compound & system & method & remark & lowest-formation-energy charge state with the Fermi level at the valence band edge of amorphous InGaZnO4 [e] & thermodynamically stable charge state for EF at the a-InGaZnO4 CBM [e] \\
\hline
oxygen vacancy with incorporated hydrogen near the interface of amorphous SiO2 on amorphous InGaZnO4, model 2 & 5.7 Å into the amorphous SiO2 from interface 2 & TASK & one site in one model; shallow levels aren't counted; the passivant doesn't stay bonded at the defect; its depth differs with its charge & 3 & 1 \\
vacant O site near the boundary between non-crystalline Al2O3 and non-crystalline InGaZnO4 & 0.2 Å into the amorphous InGaZnO4 from interface 1 & HISS & one site in one model; shallow levels aren't counted; a lower structure may be missing & 2 & 0.00 \\